Calculated properties

MgCo2Ni2Ga3 (P4/mmm) / r²SCAN / ρ_calc 7.93 g cm⁻³ / crystal binding energy relative to isolated atoms 3.85 eV atom⁻¹ / DOS at the Fermi level 0.47 per eV per atom
BiLuO2Cl2 (No. 129) / r²SCAN+rVV10 / magnetic moment per atom 0.00 μ_B/atom
Co2Sc (No. 227), treated as non-magnetic / r²SCAN / modulus of rigidity 72 GPa / Young's modulus E 189 GPa
BiPb2Ba3Li3 (No. 187), treated as non-magnetic / r²SCAN / average volume per atom 33.3 A^3/atom